First-principles data

scheelite-type KO$_{4}$I / revPBE / computed minimum direct energy gap: 2.546 eV
SiS2-type beryllium iodide / GGA-PBE / computed minimum direct energy gap: 4.004 eV